Ba4PI5 (space group Immm) was studied in DFT-r2SCAN, where its computed Eg^dir equals 1.824 eV.
C24H18N6 (space group P-1) (at 1 GPa) was studied in r²SCAN+rVV10, where its computed bandgap equals 0.18 eV.
monoclinic InAl₃N₃As (space group #8) (in the InAl₃N₃P lattice) was studied in AM05, where its near-Fermi-level density of states (DOS, window half-width ≈ 0.2 eV) equals 0.136 states/eV per atom.
Within DFT (LDA), hexagonal SrZnSn (space group #187) is found to have a near-Fermi-level density of states (DOS, window half-width ≈ 0.2 eV) of 0.442 states/eV per atom.
Within HSE12s, NaCl-type HgS is found to have a near-Fermi-level density of states (DOS, window half-width ≈ 0.2 eV) of 0.335 states/eV per atom and an avg. Fermi velocity vF of 4.713 10⁵ m/s.
Within SCAN+rVV10, trigonal Sn₄S₆SeTe (space group #156) (in the Zr₄S₆SeTe lattice) is found to have a near-Fermi-level density of states (DOS, window half-width ≈ 0.4 eV) of 0.162 states/eV per atom.
Sr2BiI (space group R-3m) was studied in evGW0@PBEsol, where its computed Eg^dir equals 1.847 eV.
Al2SiO5 (space group Cmcm) was studied in DFT-HSE06, where its E_form equals -2.96 eV atom⁻¹. Measurements on Al2SiO5 (sillimanite, Pnma) find a formation enthalpy of -2587.8 kJ/mol (298 K).